Task: estimate the r²SCAN on HSE06 geometries result for the complex formed by As on the N site and Li on the Ga site in gallium nitride (charge -1, spin 1/2, about C3v symmetry, nucleus: Ga with 4 N at 1.89 to 1.97 Å, 3.57 Å from the atom with the most spin, mean of 6 alike) (remark: the isotropic part lacks core polarization; in a test radical the isotropic part was over 25% off the all-electron value).
Answer: gallium-69 contact hyperfine constant -16.8 MHz and axial hyperfine coupling constant b of ⁶⁹Ga (with A∥ = a + 2b) 0.31 MHz

Task: estimate the PBEsol on HSE06 geometries result for Mo on the Ga site in monoclinic gallium oxide (charge 0, spin 3/2, on the Ga site with 6 O at a mean 2.00 Å, about Cs symmetry, nucleus: Ga with 6 O at 1.93 to 2.08 Å, 3.09 Å from the atom with the most spin, mean of 2 alike) (remark: the isotropic part lacks core polarization).
Answer: gallium-69 contact hyperfine constant 79.9 MHz and axial hyperfine coupling constant b of ⁶⁹Ga (with A∥ = a + 2b) 0.88 MHz

Task: estimate the PBEsol on HSE06 geometries result for the complex formed by Sn on the Ga site and a missing As atom in gallium arsenide (charge +1, spin 1/2, about Cs symmetry, nucleus: Ga with 3 As at 2.48 to 2.50 Å, with the most spin) (remark: this charge is never the stable one; the isotropic part lacks core polarization).
Answer: gallium-69 contact hyperfine constant 1699 MHz and axial hyperfine coupling constant b of ⁶⁹Ga (with A∥ = a + 2b) 52.6 MHz